With transition-state theory on ωB97M-V//r2SCAN+rVV10, we obtain for tris(dimethylamino)(methyl)silane adsorbed on SiOCH, modeled as methylated amorphous SiO2 with 2.8 Si-CH3 and 1.4 OH per nm² (10 Pa gas pressure, 1.45 nm² cell) (remark: not checked against measurements; one patch of a glass that a learned potential made; the slab may have a lower form) a log10 of the equilibrium fractional coverage by the intact molecule at 250 °C, ignoring reactions of -6.6.
Calculations on free-standing monolayer 1H-MoS2 with a 21.8°, S-S-bonded 5-7 tilt boundary and one adsorbed In atom with r2SCAN+rVV10 (remark: this method missed its lab check) yield an E_ads at the most favorable site, referenced to the isolated atom, positive for binding of 2.54 eV, a transition-state energy for penetration relative to the free atom of -0.49 eV, an energy of the In atom at its global minimum site, bulk In as reference of 0.10 eV, a saddle-point energy for In permeation through the sheet, relative to bulk In of 2.16 eV, an energy of the lowest-energy site referenced to the adatom on the pristine sheet of -1.14 eV and an energy change from an adatom on the pristine sheet to the transition state for crossing the sheet of 0.91 eV.
With PBEsol ΔSCF on r2SCAN+rVV10 geometries, we obtain for a C atom (in C9H17HfN2O3; bonded to 3 H and N; one of 4 alike) of the adsorbed product of the step O-Hf(C5H5)(NMe2)2* + O3 → O-Hf(NMe2)2(C5H5O3)* (earlier: HfCp(NMe2)3 binds at O-H and loses NMe2 as HNMe2) on hydroxylated monoclinic HfO2(-111) surface (2.3 terminal OH/nm², 2.3 bridging OH/nm²) (surface coverage 0.76 nm⁻²) (remark: its lab check passed, but had no case like this; the product may have lower forms) a C 1s core ionization energy (relative to the vacuum level of the surface with no adsorbate, calibrated using one experimental peak) of 290.01 eV.
With r²SCAN, we obtain for a vacancy–vacancy defect pair (V_O–V_O) in β-gallium(III) oxide in C2/m (net charge +2, at the O lattice position having 3 Ga atoms 1.84 to 1.94 Å away) (remark: such values missed their lab check, which had only other elements) a Ga 2p binding energy shift relative to defect-free bulk in the initial-state approximation (single atom 1.3 Å from the defect centre) of 1.47 eV, a Ga 2p binding energy shift relative to defect-free bulk in the initial-state approximation (single atom 2.2 Å from the defect centre) of 0.96 eV, a Ga 2p binding energy shift relative to defect-free bulk in the initial-state approximation (single atom 2.6 Å from the defect centre) of 1.17 eV, a Ga 2p binding energy shift relative to defect-free bulk in the initial-state approximation (single atom 3.3 Å from the defect centre) of 1.04 eV and a Ga 2p binding energy shift relative to defect-free bulk in the initial-state approximation (single atom 3.4 Å from the defect centre) of 1.14 eV.
With r2SCAN+rVV10, we obtain for the reaction GeH2(g) + H* → GeH3* (insertion in a surface bond) at a surface Si atom that is rebonded to a step on hydrogen-terminated Si(001)-2×1 surface with SB steps in the rebonded configuration (surface cell area 4.73 nm²) a zero-point correction to Ea from the adsorbed state of -0.03 eV, a ZPE correction to the transition state energy, referenced to the separated reactants of 0.06 eV, a ΔZPE_ads before reaction of 0.09 eV and a ZPE(product) − ZPE(separated reactants) of 0.13 eV.
With RPBE//rev-vdW-DF2, we obtain for the surface reaction CH2_ads → CH_ads + H_ads on single-crystal Ir(111) (remark: not checked against measurements) a reaction energy with each species adsorbed separately of -0.67 eV.
Calculations on the surface reaction CH3Cl* → CH3* + Cl* on the Si-terminated MnP-type RhSi(011) surface (axes b < a < c) with RPBE//rev-vdW-DF2 (remark: not checked against measurements) yield a reaction energy with each species adsorbed separately of -1.98 eV.
With HSE06 (partly with r2SCAN force constants) + T-matrix and Boltzmann transport, we obtain for hydrogen at an interstitial site (H_i) in beta-silicon nitride in P63/m (defects of charge +1, no scattering by free electrons or holes, mean over crystal directions) (remark: the same calculation in r2SCAN missed its lab check on dopants that give free carriers; the defect's scattering is probably a little low; this method makes the pure crystal's conductivity far too high) a 300 K lattice thermal conductivity at a defect density of 1E17 cm-3 of 204 W/m-K, a κ_lat(300 K) at a defect concentration of 1×10¹⁸ cm⁻³ of 204 W/m-K, a phonon thermal conductivity at 300 K and a defect density of 1 × 10¹⁹ cm⁻³ of 201 W/m-K, a κ_latt(300 K) at a defect concentration of 1×10²⁰ cm⁻³ of 176 W/m-K and a phonon thermal conductivity at 300 K and a defect density of 1 × 10²¹ cm⁻³ of 108 W/m-K.
With r2SCAN-D4/SMD//B3LYP-D4 with no outer waters, we obtain for the aqueous conversion of [Ni(C4H4O4)(H2O)5] (octahedral, triplet, ligand bound by 1 carboxyl O) to [Ni(C4H4O4)(H2O)4] (octahedral, triplet, ligand bound by 2 carboxyl O) (balanced by liquid water; ligand, in any protonation state: succinate) (remark: not checked against measurements) a ΔG⦵ at 25 °C of 13.1 kJ/mol.
With harmonic transition-state theory on RPBE//rev-vdW-DF2, we obtain for C–O bond scission in cyclo[CH(O)CHCHCHCH]* to give C5H5* and O* on Mo(110) a log₁₀ of the forward rate constant kf (s⁻¹) at 200 °C of 10.6, a log₁₀ of the forward rate constant kf (s⁻¹) at 300 °C of 11.1, a log₁₀ of the forward rate constant kf (s⁻¹) at 400 °C of 11.4 and a log10 kb (s⁻¹ per site, unit coverages) at 300 °C of -4.2.
With ωB97M-V//ωB97X-D3(BJ), we obtain for the gas-phase dissociation AlEt2Cl⁺ → AlEtCl⁺ + C2H5 (remark: not checked against measurements) an E_diss at 0 K of 1.28 eV.
Calculations on the O-site F dopant in a-InGaZnO4 (O site, d(O–Ga) = 1.83, 1.85 Å and d(O–Zn) = 1.96 Å in the pristine structure, EF = E_CBM, chemical potentials from ½F2 and ½O2) with r²SCAN (remark: a learned potential made the glass; not checked against measurements; one site in one model; the ion has left its site, so it's more like an interstitial near a neutral vacancy) yield a defect formation energy, q = -1 of 1.06 eV.
Calculations on an O vacancy near where Al2O3 meets the cation-terminated (001) face of In0.5Ga0.5As (3.3 Å into the amorphous Al2O3 from interface 2, the lower cation-terminated (001) face of In0.5Ga0.5As against Al2O3, at a site bonded to 3 Al, Fermi level at the VBM of In0.5Ga0.5As, against O2 molecules) with HISS (remark: one site in one model; a nearby site is lower; a lower state of another sort isn't counted; a lower structure may be missing; not checked against measurements) yield a formation energy (q = +2) of 4.34 eV.
With rev-vdW-DF2, we obtain for an ordered monolayer of the alkyne C6H10 (R-C≡CH → RCC* + ½ H2, R = butyl) on clean TiN(100) surface (4.48 molecules per square nanometre, with 2 in the computational cell) (remark: not checked against measurements) a reaction energy per molecule relative to the uncoated surface and gas-phase molecules (negative = favorable) of -0.56 eV, an areal reaction energy ΔE/A (uncoated surface and gas as reference, ΔE < 0 favorable) of -2.5 eV/nm² and a substrate workfunction (WF) before SAM deposition of 3.19 eV.
Calculations on a free-standing (110) slab of tetragonal (P42/nmc) ZrO2 with 8 cation layers (planes indexed in a 3.6 Å × 3.6 Å × 5.2 Å cell, no surface passivation, after in-plane cell relaxation, using pre-relaxation areas) with r2SCAN+rVV10 (remark: not checked against measurements) yield an average bond length d_avg of surface O coordinated to 2 metal atoms of 2.03 angstrom, an average Bader charge of 2-fold coordinated surface O of -1.27 e, an average bond length d_avg of surface O coordinated to 4 metal atoms of 2.25 angstrom and an average Bader charge of 4-fold coordinated surface O of -1.34 e.
With ωB97M-V//ωB97X-D3(BJ), we obtain for gaseous SbCl2 (name: antimony dichloride) (remark: a ground state's spin is unsure) an energy change on structural relaxation of the anion after vertical electron attachment of -0.20 eV.
Calculations on an isolated neutral P–Pt atom pair (lowest-energy state found, classical scattering from the repulsive branch, as a function of c.m. collision energy) with scalar-relativistic PBE0 (remark: not checked against measurements) yield a momentum transfer cross-section σmt at a collision energy of 100 eV of 3.93 Å², a momentum transfer cross-section σmt at a collision energy of 300 eV of 2.52 Å², a momentum transfer cross-section σmt at a collision energy of 1000 eV of 1.35 Å² and a momentum transfer cross-section σmt at a collision energy of 3000 eV of 0.688 Å².
With scalar-relativistic r2SCAN, we obtain for an isolated neutral Ni–Sn atom pair (energetically most favorable electronic state identified) a highest occupied molecular orbital (HOMO) energy at r = 0.3 Å of -2.62 eV, a highest occupied molecular orbital (HOMO) energy at r = 0.35 Å of -4.14 eV, a highest occupied molecular orbital (HOMO) energy at r = 0.4 Å of -6.75 eV, a highest occupied molecular orbital (HOMO) energy at r = 0.45 Å of -6.40 eV, a highest occupied molecular orbital (HOMO) energy at r = 0.5 Å of -5.87 eV and a highest occupied molecular orbital (HOMO) energy at r = 0.6 Å of -5.41 eV.
Calculations on the reaction BH3(g) → BH2* + H* (dissociative adsorption) at the two atoms of one dimer (bare Ge and bare Ge) on clean, 2×1-reconstructed three-layer Ge film on Si(001) (surface cell area 2.36 nm²) with r2SCAN+rVV10 (remark: not checked against measurements) yield an E_ads of the unreacted molecule (negative = bound) of -1.44 eV and an energy change on going from the separated reactants to the product of -1.45 eV.
With PBEsol on HSE06 geometries, we obtain for a nitrogen–fluorine defect pair (N_O–F_i) in bixbyite indium(III) oxide in Ia-3 (charge -1, spin 1/2, about C1 symmetry, nucleus: In with 1 N at 2.13 Å and 5 O at 2.18 to 2.23 Å, 2.13 Å from the atom with the most spin) (remark: a lower, rearranged state exists) an e²Qq/h of ¹¹⁵In of -195 MHz and a spin-up minus spin-down electron count in the atom's Voronoi cell of -0.006 electrons.
Calculations on an O atom (bonded to 2 In and 2 Zn at 1.93 to 2.24 Å) in amorphous ternary oxide containing indium and zinc in a mole ratio of 1 to 1 (quenched structure 4, no defects) with r2SCAN with semicore states (remark: such values missed their lab check; a learned potential made the glass) yield a ¹⁷O quadrupole coupling C_Q (eQV_zz/h) of -1.75 MHz.
With PBEsol on HSE06 geometries, we obtain for arsenic incorporated on the aluminum sublattice (As_Al) in aluminum nitride (AlN) (q = +1, S = 1/2, approximate Cs symmetry) (remark: this charge is never the stable one) a total spin population on the Al atoms of 0.10 electrons, a total spin population on the As atoms of 0.21 electrons and a total spin population on the N atoms of 0.69 electrons.
Calculations on the reaction Sc(MeCp)3(g) + 3 Al(CH3)3(g) → Al3Sc(s) + 9/2 cyclo[C(CH2)CHCHCHCH](g) + 21/2 H2(g) with r2SCAN+rVV10//rev-vdW-DF2 (remark: this method missed its lab check, putting depositions too far uphill) yield a ZPE-uncorrected reaction energy (electronic energies only) of 12.82 eV, a reaction Gibbs energy at 200 °C with all gaseous species at partial pressures of 1 bar of 5.38 eV, a reaction Gibbs energy at 300 °C with all gaseous species at partial pressures of 1 bar of 4.22 eV and a reaction Gibbs energy at 400 °C with all gaseous species at partial pressures of 1 bar of 3.04 eV.
With rev-vdW-DF2, we obtain for outward diffusion of N at the Ru(0001) surface (the most weakly bound atom of an adsorbed layer of 5.2 N atoms/nm² (3 per cell), with the others left on the surface, from its most stable site up to 2.15 Å deep to that on the surface) (remark: not checked against measurements) an overall activation energy (no ZPE) of 0.91 eV, a shift in activation energy due to zero-point vibrations of -0.04 eV and a pre-exp. factor (300 °C) of 9.7e+12 s⁻¹.
Calculations on e + SiH2FBr → Br + SiH2F+ + 2e (dissociative ionization, gas phase) with ωB97M-V//ωB97X-D3(BJ) (remark: not checked against measurements) yield a thermochemical reaction threshold ΔE(0 K) of 12.07 eV.
Calculations on ruthenium incorporated on the yttrium sublattice (Ru_Y) in YAG garnet with DD-RSH-CAM (remark: less sure for a partly filled d or f shell; the carriers may be the host's own; a charge may not be stable; the host's gap may be too wide) yield a transition level ε(3+/2+) measured from the VBM of 0.79 eV, a transition level ε(3+/2+) measured down from the CBM of 7.30 eV, a transition level ε(2-/3-) measured from the VBM of 7.46 eV and a transition level ε(2-/3-) measured down from the CBM of 0.63 eV.
With ωB97M-V/C-PCM//B3LYP-D4, we obtain for the aqueous reaction CH3C(O)OOH + GeH3(GeH3) → CH3COOH + GeH2(OH)(GeH3) (undissociated molecules at 1 mol/L in pure water, no explicit solvent) (remark: checked against only a few measurements) a Gibbs free energy change for the reaction at 25 °C of -346.5 kJ/mol.
With r²SCAN, we obtain for shear displacement of 1/2[1-11] across the (110) slip plane in tungsten disilicide (WSi2) in I4/mmm (interplanar spacing at the slip plane 2.20 Å, 3% compressive strain normal to the slip plane, work against the constant normal stress included) a magnitude of the slip vector of 4.514 angstrom.
With CCSD(T)//PBE0-D3(BJ), we obtain for the gas-phase reaction NbCl4(OiPr) → NbCl4 + OiPr (remark: not checked against measurements) a BDE_298 of 344.0 kJ/mol.
Calculations on gaseous CHF2Br (name: bromodifluoromethane) with ωB97M-V//ωB97X-D3(BJ) yield a Br 4p weight in the hole orbital created by vertical ionization of 96 % and an rms radius of the hole orbital for vertical ionization of 1.3 angstrom.
Calculations on chromium incorporated on the silicon sublattice (Cr_Si) in 4H-silicon carbide in P63mc (4H polytype, charge +1, spin 1/2, on the hexagonal site of Si, about C1 symmetry, nucleus: C with 1 Cr at 1.89 Å and 3 Si at 1.90 to 1.92 Å, 1.89 Å from the atom with the most spin, mean of 3 alike) with HSE06 yield an A_iso(¹³C) of -29.0 MHz, an anisotropic ¹³C HFC A_aniso (A∥ = A_iso + 2A_aniso) of 2.63 MHz, a spin-up minus spin-down electron count in the atom's Voronoi cell of -0.059 electrons, an atomic s spin population ρs (PAW sphere) of -0.005 electrons and a p-projected spin magnetization within the atom's PAW sphere of -0.044 electrons.
With r2SCAN+rVV10, we obtain for a single N adatom on the W(110) surface a shortest distance to an W atom at the most stable adsorption site of 1.95 angstrom, a zad − z_top(clean) at the lowest-energy site of 1.13 angstrom, a Bader charge in the ground-state adsorption site of -1.35 e and a magnitude of the adatom's Hirshfeld magnetic moment (spin only) at the lowest-energy site of 0.00 μB.